{"formula": "hydrogenated amorphous silicon carbon nitride (SiCN:H) with 21 at.% H (model composition Si46N32C26H28)", "case": "reaction Si-H + HCl → Si-Cl + H2 of one molecule with one Si-H bond, at one 1.49 Å bond picked for a low transition state, with the attacked Si bonded to 1 H and 3 C, and the leaving H to 1 Si, in the product", "xc": "r²SCAN+rVV10", "remark": "the glass is a bond-switching model", "distance from the attacked Si to the molecule's Cl [Å]": 2.10}